First-principles data

Within rev-vdW-DF2//r²SCAN+rVV10, the reaction MoO2(acac)2 → MoO2(acac)* + acac* (MoO2(acac)2 = bis(acetylacetonato)dioxomolybdenum) on bare Ru(0001) (1.57 nm² cell) (remark: r2SCAN+rVV10 missed its lab check on barriers; a bond of the adsorbed molecule is much longer than in the gas; a higher saddle may lie on the way; an unconfirmed saddle) is found to have a reaction barrier from the adsorbed state of 0.56 eV.
(diisopropylamino)silane adsorbed on a full inhibitor layer of aniline (bound by aniline → C6H6N* + ½ H2; 2.7 per nm²), less one molecule per cell, on clean (110) surface of tungsten (1.48 nm² periodic slab, gas held at 10 Pa) was studied in transition-state theory on optB88-vdW//r²SCAN+rVV10 (remark: not checked against measurements; with estimated vibrations), where its log10 of the equilibrium fractional coverage of the molecular (non-dissociated) precursor state at 250 °C, ignoring its reactions equals 0.0.
Tetrakis(dimethylamido)hafnium adsorbed on a full inhibitor layer of acetic acid (bound by AcOH + OH* → C2H3O2* + H2O; 6.7 per nm²), less one molecule per cell, on amorphous HfO₂ with 6.7×10¹⁴ OH/cm² (1.19 nm² supercell) was studied in rev-vdW-DF2//r²SCAN+rVV10 (remark: not checked against measurements; one patch of a glass that a learned potential made), where its energy of molecular adsorption, with negative values meaning bound equals -0.78 eV.
The reaction O-H* + Mo(MeCp)(CO)2(NO) → O-Mo(CO)2(NO)* + MeCpH (Mo(MeCp)(CO)2(NO) = dicarbonyl(methylcyclopentadienyl)(nitrosyl)molybdenum) at a full inhibitor layer of acetic acid (bound by AcOH + OH* → C2H3O2* + H2O; 3.4 per nm²) on amorphous SiO₂ with 4.1×10¹⁴ OH/cm² (1.45 nm² periodic slab, gas held at 10 Pa) was studied in transition-state theory on HSE06-D3(BJ)//r²SCAN+rVV10 (remark: not checked against measurements; one patch of a glass that a learned potential made; the slab has a lower form; with estimated vibrations), where its log₁₀ of the net reaction rate per surface site (s⁻¹) at 150 °C, side reactions ignored equals -25.2, its log₁₀ of the net reaction rate per surface site (s⁻¹) at 250 °C, side reactions ignored equals -20.6 and its log₁₀ of the net reaction rate per surface site (s⁻¹) at 350 °C, side reactions ignored equals -17.4.
Within transition-state theory on rev-vdW-DF2//r²SCAN+rVV10, the reaction [C2H3O2]* + MoF6 → F* + [C2H3O2]MoF5* at a full inhibitor layer of acetic acid (bound by AcOH → C2H3O2* + ½ H2; 5.6 per nm²) on clean TiN(100) (1.78 nm² periodic slab, gas held at 10 Pa) (remark: not checked against measurements; each molecule is taken to wait as the bound ion; from a constrained structure, not a true saddle; its electronic state is in doubt; the adsorbed precursor is ionized, so this holds only at about one per cell; with estimated vibrations) is found to have a log10 of the first-order rate constant for reaction of the adsorbed species, in s⁻¹, at 400 °C of 3.7.
Within transition-state theory on r²SCAN+rVV10, the reaction Ru(PhEt)(Et-chd) → Ru(PhEt)* + Et-chd* (Ru(PhEt)(Et-chd) = (1-ethyl-1,4-cyclohexadiene)(ethylbenzene)ruthenium) at a full inhibitor layer of acetic acid (bound by AcOH → C2H3O2* + ½ H2; 6.7 per nm²) on clean (111) surface of copper (1.48 nm² periodic slab, gas held at 10 Pa) (remark: not checked against measurements; a surface atom is drawn up, over an unknown barrier; from a constrained structure, not a true saddle; the final products' energy is unknown; with estimated vibrations) is found to have a log₁₀ of the net reaction rate per surface site (s⁻¹) at 150 °C, side reactions ignored of -29.5, a log₁₀ of the net reaction rate per surface site (s⁻¹) at 250 °C, side reactions ignored of -23.8 and a log₁₀ of the net reaction rate per surface site (s⁻¹) at 350 °C, side reactions ignored of -19.8.